optPBE-vdW run on Zr3MgC2 in P63/mmc, No. 194, V_Mg^×, 36-atom supercell, referenced to the pure elements (remark: doubtful: it includes the strain energy of another functional's geometry) finished: E_f = 1.7 eV
DFT-HSE06 run on In2PtSc in I4/mmm, No. 139, (100) surface plane, slab thickness = 11.2 Å finished: calculated band-gap energy = 0.0 eV
r2SCAN+SOC run on InTiHf2N in P4/mmm, No. 123, Mo_Ti, site fraction 1/6 finished: energy of substitution = 1.2 eV
DFT-PBEsol run on NiTi2 in I4/mmm, No. 139, (110) surface plane, slab thickness = 12.6 Å finished: E_vac − EF = 4.0 eV
optB88-vdW run on AlGa5Mg6 in Immm, No. 71, V_Ga^× (site 3 of 3), supercell size: 36 atoms finished: electronic DOS in a window of about ±0.4 eV centered on the Fermi energy = 0.367 states/eV per atom
mBEEF run on FeTlS2 in C2/m, No. 12, (100) surface plane, slab thickness = 10.1 Å (remark: not the ground state; doubtful: it includes the strain energy of another functional's geometry) finished: surface energy = 0.2 J/m^2
DFT-HSE06 run on OsNaKCl6 in P312, No. 149, Ag_Na, site fraction 1/6 (remark: doubtful: the cells may differ in a second way, such as a distortion that only some of them made, so their differences needn't come from the stated change) finished: calculated width of the largest electronic gap close to EF = 1.474 eV, calculated HOMO-LUMO energy gap ΔEHL = 1.474 eV
DFT-r2SCAN run on ZrMgN2 in I41/amd, No. 141, (110) surface plane, slab thickness = 7.9 Å finished: surface energy = 2.8 J/m^2
r2SCAN+rVV10 run on Al3Cu2 in Fmmm, No. 69 finished: calculated band-gap energy = 0.0 eV
DFT-r2SCAN run on AlCu12Ge3 in Im-3m, No. 229 finished: mean atomic volume = 12 A^3/atom
r2SCAN+rVV10 run on CoGeTe in Pbca, No. 61, (001) surface plane, slab thickness = 16.5 Å finished: E_vac − E_VBM = 5.1 eV
DFT-r2SCAN run on 6R-TaS2 in R3m, Cr substituting for Ta (site 1 of 2), 1 in 8 finished: electronic DOS in a window of about ±0.4 eV centered on the Fermi energy = 0.387 states/eV per atom, near-EF spin polarization = -9.24 %, net spin magnetic moment per cell = 4.123 μ_B, maximum local spin moment = 2.662 μ_B
PBEsol+D3 run on AlGa2In3As6 in Pm, No. 6 finished: calculated HOMO-LUMO energy gap ΔEHL = 0.027 eV
DFT-PBEsol run on GaIn2AsSb2 in I-4m2, No. 119, (100) surface plane, slab thickness = 6.6 Å finished: CBM depth below vacuum = 4.4 eV
DFT-HSE06 run on L12 Fe3Ga in Pm-3m, Ag substituting for Ga, 1 in 8 finished: electronic DOS in a window of about ±0.4 eV centered on the Fermi energy = 0.467 states/eV per atom, near-EF spin polarization = -43.51 %, net spin magnetic moment per cell = 69.77 μ_B, maximum local spin moment = 3.133 μ_B
SOGGA run on AgInBi in Immm, (100) surface, 6.2 Å film (remark: doubtful) finished: electronic DOS in a window of about ±0.2 eV centered on the Fermi energy = 0.364 states/eV per atom
SevenNet-0 (machine-learned potential) run on Cr2FeAl in F-43m finished: polycrystalline longitudinal sound velocity = 5.429 km s⁻¹, polycrystalline shear wave velocity = 1.898 km s⁻¹, Debye characteristic temperature from elastic data = 281.0 K
DFT-HSE06 run on BaSr2Ca4 in P3m1, (11-20) surface, 6.0 Å film finished: electronic DOS in a window of about ±0.2 eV centered on the Fermi energy = 1.255 states/eV per atom
MGGAC run on ScRu2CoGa4 in R-3m finished: electronic DOS in a window of about ±0.4 eV centered on the Fermi energy = 0.373 states/eV per atom
DFT-HSE06 run on Sc2RuIr, (110) film, about 9 Å thick, with Ag for the outermost Ir finished: E_vac − EF = 4.2 eV
PET-OMat-S (machine-learned potential) run on Cu2Ca2Si in C2/c, No. 15 finished: Hill-averaged shear modulus GH = 28.10 GPa, Hill Young's modulus EH = 72.31 GPa, Poisson's ratio (Hill) = 0.286, polycrystalline longitudinal sound velocity = 4.878 km s⁻¹, polycrystalline shear wave velocity = 2.669 km s⁻¹, Debye characteristic temperature from elastic data = 327.4 K
vdW-DF-cx run on Sr2OTe in Cmcm, No. 63, (110) surface plane, slab thickness = 16.2 Å finished: E_vac − E_VBM = 4.4 eV
DFT-r2SCAN run on Pt3Cr in P63/mmc, No. 194, (0001) surface plane, slab thickness = 4.5 Å finished: E_vac − EF = 5.1 eV
r2SCAN+D3(BJ) run on La2SrS2F4 in I4/mmm, No. 139, Bi_S, site fraction 1/8 finished: net spin magnetic moment per cell = 1 μ_B, maximum local spin moment = 0.427 μ_B